Calculated properties

Formula  Space group  Functional  Formation enthalpy [eV per atom]
tetragonal CoRuSc4  I422, tetragonal  HSE  -0.3